1. NiTeS, neutral vacancy on the Ni sublattice ($\mathrm{V_{Ni}}$) in a sheet, vs. pure elements, 36 atoms/cell: DFT (LDA) (remark: doubtful: it includes the strain energy of another functional's geometry) formation enthalpy 1.13 eV
2. Mg$_2$Pd$_9$Au in P4/mmm, tetragonal, neutral antisite Au on the Mg sublattice ($\mathrm{Au_{Mg}}$), vs. pure elements, 24 atoms/cell: DFT (PBEsol) formation enthalpy 1.50 eV